Compound  Symmetry  Method  Lattice constant a [Å]  Lattice constant c [Å]  Density [g/cm³]  Mean distance to the nearest neighbour [Å]
HfAl2SrO6  No. 155  GGA-PBEsol  5.269  12.74  6.765  1.958